formula  symmetry  method  result
BiFeSbO6  P312  r2SCAN+U  relative change in magnetic moment per unit volumetric strain, (dM/M)/(dV/V) -0.30; bulk modulus B 136 GPa
Sr3O2(SO4)  Cmc21  DFT (r2SCAN)  energy above hull (E_hull) 110 meV per atom; E_coh 5.07 eV per atom; crystal density 3.82 g/cc
orthorhombic Ti2Zn3O7  Cmc21  DFT (r2SCAN)  electron effective mass for density of states calculations 4.7 m_0; effective conduction band density of states (300 K) 2.5e+20 per cm³; energy difference between the first and second conduction bands 0.00 eV; effective mass (holes) 3.9 m_0; hole DOS effective mass 5.1 m_0; NV (300 K) 2.9e+20 per cm³
RbSrAsS4  P21/m  r2SCAN+rVV10  normalized first moment of the occupied S 3p projected density of states about the VBM -1.63 eV